Calculations on AgCu3O2 (space group R-3m) (temperature: 900, bands: hse06, carriers: electrons, doping: 19) with strained cells' levels (r2SCAN, without spin-orbit coupling) yield an electron DP constant of 4.2 eV.

Calculations on CuAu2TaTe4 (space group P-42c) with strained cells' levels (r2SCAN, without spin-orbit coupling) yield an electron DP constant of 2.1 eV.

With strained cells' levels (r2SCAN, without spin-orbit coupling), we obtain for K2InGaSn4 (space group P212121) an electron DP constant of 2.7 eV.

Calculations on SnAs2 (space group Pbam) (temperature: 900, bands: hse06, carriers: electrons, doping: 19) with strained cells' levels (r2SCAN, without spin-orbit coupling) yield an electron DP constant of 2.4 eV.

With strained cells' levels (r2SCAN, without spin-orbit coupling), we obtain for indium monoxide (InO) (space group I4/mmm) (temperature: 900, bands: hse06, carriers: electrons, doping: 19) an electron DP constant of 6.7 eV.

Calculations on CuZnAuSiTe4 (space group I-4) (temperature: 600, bands: hse06, carriers: electrons, doping: 19) with strained cells' levels (r2SCAN, without spin-orbit coupling) yield an electron DP constant of 5.4 eV.

With strained cells' levels (r2SCAN, without spin-orbit coupling), we obtain for Pb7Bi4Se13 (space group C2/m) an electron DP constant of 3.6 eV.

With strained cells' levels (r2SCAN, without spin-orbit coupling), we obtain for La2MoO6 (space group I41/acd) an electron DP constant of 3.0 eV.

Calculations on CsNa2Sn3Sb3 (space group P3m1) (temperature: 600, bands: hse06, carriers: electrons, doping: 19) with strained cells' levels (r2SCAN, without spin-orbit coupling) yield an electron DP constant of 1.5 eV.

With strained cells' levels (r2SCAN, without spin-orbit coupling), we obtain for pyrite-type CdS2 (space group Pa-3) (temperature: 900, bands: hse06, carriers: electrons, doping: 19) an electron DP constant of 2.9 eV.

With strained cells' levels (r2SCAN, without spin-orbit coupling), we obtain for magnesium telluride (MgTe) (space group P63/mmc) (temperature: 900, bands: hse06, carriers: electrons, doping: 19) an electron DP constant of 1.4 eV.

With strained cells' levels (r2SCAN, without spin-orbit coupling), we obtain for CsInSb4 (space group Pnma) (temperature: 600, bands: hse06, carriers: electrons, doping: 19) an electron DP constant of 3.5 eV.

Calculations on beryllium arsenide (Be3As2) (space group I-42d) (temperature: 300, bands: hse06, carriers: electrons, doping: 19) with strained cells' levels (r2SCAN, without spin-orbit coupling) yield an electron DP constant of 3.5 eV.

With strained cells' levels (r2SCAN, without spin-orbit coupling), we obtain for La3Cu3Sb4 (space group I-43d) (temperature: 300, bands: hse06, carriers: electrons, doping: 19) an electron DP constant of 1.5 eV.

Calculations on Zn2Sb3As (space group P41) (temperature: 900, bands: hse06, carriers: electrons, doping: 19) with strained cells' levels (r2SCAN, without spin-orbit coupling) yield an electron DP constant of 1.5 eV.

With strained cells' levels (r2SCAN, without spin-orbit coupling), we obtain for BiCuS2 (space group Pnma) an electron DP constant of 1.9 eV.

Calculations on CsGaP2 (space group P21) (temperature: 900, bands: hse06, carriers: electrons, doping: 19) with strained cells' levels (r2SCAN, without spin-orbit coupling) yield an electron DP constant of 1.0 eV.

With strained cells' levels (r2SCAN, without spin-orbit coupling), we obtain for Ba3GaN3 (space group P21/c) (temperature: 900, bands: hse06, carriers: electrons, doping: 19) an electron DP constant of 1.8 eV.

With strained cells' levels (r2SCAN, without spin-orbit coupling), we obtain for Bi4Se3S3 (space group Pmc21) an electron DP constant of 1.9 eV.

With strained cells' levels (r2SCAN, without spin-orbit coupling), we obtain for In2S3 (space group P3112) (temperature: 300, bands: hse06, carriers: electrons, doping: 19) an electron DP constant of 0.5 eV.

With strained cells' levels (r2SCAN, without spin-orbit coupling), we obtain for Zn2SnAs2I2 (space group P-4m2) (temperature: 600, bands: hse06, carriers: electrons, doping: 19) an electron DP constant of 3.0 eV.

Calculations on NiAs-type magnesium polonide with strained cells' levels (r2SCAN, without spin-orbit coupling) yield an electron DP constant of 3.6 eV.

With strained cells' levels (r2SCAN, without spin-orbit coupling), we obtain for CaPbSnSe3 (space group P3m1) (temperature: 600, bands: hse06, carriers: electrons, doping: 19) an electron DP constant of 3.6 eV.

Calculations on Sr2CuBi (space group Fm-3m) (temperature: 300, bands: hse06, carriers: electrons, doping: 19) with strained cells' levels (r2SCAN, without spin-orbit coupling) yield an electron DP constant of 3.1 eV.

With strained cells' levels (r2SCAN, without spin-orbit coupling), we obtain for In2Al3Sb5 (space group C2) (temperature: 300, bands: hse06, carriers: electrons, doping: 19) an electron DP constant of 4.2 eV.

With strained cells' levels (r2SCAN, without spin-orbit coupling), we obtain for TlCuHfTe3 (space group Pnma) an electron DP constant of 1.0 eV.

With strained cells' levels (r2SCAN, without spin-orbit coupling), we obtain for Au3NbTe4 (space group P-43m) (temperature: 900, bands: hse06, carriers: electrons, doping: 19) an electron DP constant of 0.9 eV.

Calculations on PbSn2TeSe2 (space group Pnma) (temperature: 600, bands: hse06, carriers: electrons, doping: 19) with strained cells' levels (r2SCAN, without spin-orbit coupling) yield an electron DP constant of 3.5 eV.

With strained cells' levels (r2SCAN, without spin-orbit coupling), we obtain for KMo2O4 (space group P-1) (temperature: 900, bands: hse06, carriers: electrons, doping: 19) an electron DP constant of 1.8 eV.

Calculations on NaCu3O2 (space group Ibam) (temperature: 900, bands: hse06, carriers: electrons, doping: 19) with strained cells' levels (r2SCAN, without spin-orbit coupling) yield an electron DP constant of 3.4 eV.

Calculations on BaCu2O4 (space group I41/a) (temperature: 900, bands: hse06, carriers: electrons, doping: 19) with strained cells' levels (r2SCAN, without spin-orbit coupling) yield an electron DP constant of 1.7 eV.

Calculations on BiRhSe (space group P213) (temperature: 600, bands: hse06, carriers: electrons, doping: 19) with strained cells' levels (r2SCAN, without spin-orbit coupling) yield an electron DP constant of 3.2 eV.